Simulation summary

| crystal | symmetry | system | measured | functional | remark | bulk modulus [GPa] |
|---|---|---|---|---|---|---|
| Cd2Zn3S2Se3 | Imm2 | - | - | PBEsol | - | 64 |
| Sc3TiO | Pm-3m | - | - | HSE06 | not the ground state | 94 |
| InAl2Sb3 | Imm2, no. 44 | - | - | SevenNet-0+D3(BJ) (machine-learned potential) | - | 50 |
| Cd4MgSe5 | I-4, no. 82 | - | - | MACE-MPA-0 (machine-learned potential) | - | 40 |
| Y2ZnIn | P4/mmm, no. 123 | - | - | PET-MAD-S 1.6 (machine-learned potential) | - | 58 |
| FePt6Au | P4/mmm | - | - | MACE-MPA-0 (machine-learned potential) | - | 225 |
| Mo3Co2NiSi3 | P3m1 | - | - | PBEsol | - | 206 |
| NaTlGeF6 | F-43m, no. 216 | - | - | PBEsol | - | 36 |
| Al2TaC2 | C2/m | C2/m order | - | PET-OMAD-S (machine-learned potential) | - | 173 |
| Lu3ScO6 | R-3, no. 148 | - | - | SevenNet-0 (machine-learned potential) | - | 155 |
| Fe2PdCo6 | C2/m, no. 12 | - | - | SevenNet-0 (machine-learned potential) | - | 186 |
| MgAl2HfO6 | R3, no. 146 | - | - | SevenNet-l3i5 (machine-learned potential) | - | 179 |
| FePdPtAu5 | Pmm2, no. 25 | - | - | EAM (force field) | not the ground state | 182 |
| Au4Zn2Al | I4/mmm, no. 139 | - | - | PBEsol | - | 129 |
| Cu2GeTe3 | Cm, no. 8 | - | - | MACE-MPA-0 (machine-learned potential) | - | 42 |
| Zn2ScPd3 | P4/mmm | - | - | PBEsol | - | 147 |
| CrSeS | P3m1 | on the lattice of VSeS | - | r2SCAN+rVV10 | - | 45 |
| Ti3MoAl2 | Cmmm | - | - | r²SCAN | - | 141 |
| PbCd2Se2Te | P3m1, no. 156 | - | - | PET-OMAD-S (machine-learned potential) | - | 56 |
| IrSnTe4 | P2/m, no. 10 | - | - | HSE06+D3(BJ) | - | 73 |
| Ba2SnO2Te2 | P21/m, no. 11 | - | - | SevenNet-0 (machine-learned potential) | - | 14 |
| B2Cl3I3 | P-6, no. 174 | - | - | PET-OMAD-S+D3(BJ) (machine-learned potential) | - | 7 |
| Co2AuSn | P4/mmm, no. 123 | - | - | PBEsol | - | 186 |
| Pb2STe | P4/mmm, no. 123 | - | - | SevenNet-l3i5 (machine-learned potential) | - | 40 |
| MgCuSn2 | Cmcm, no. 63 | - | - | PET-OMat-S (machine-learned potential) | - | 53 |
| NbC | P-6m2, no. 187 | - | NbC (Fm-3m): bulk modulus = 320 GPa (298 K, isothermal) | r²SCAN | - | 279 |
| Ba6TiO8 | Fm-3m, no. 225 | - | - | r²SCAN | - | 83 |
| Sc3Pt2In | P4/mmm, no. 123 | - | - | PET-OMat-S (machine-learned potential) | - | 100 |
| Hf2RePt | P4/mmm, no. 123 | - | - | PBEsol | - | 211 |
| HfTa2Co3Zn6 | Cmm2, no. 35 | - | - | PBEsol | - | 148 |
| Sc2CrCu9 | P4/mmm, no. 123 | - | - | PET-OMat-S (machine-learned potential) | - | 100 |
| Mo2RhPt | Cmmm, no. 65 | - | - | r²SCAN | - | 294 |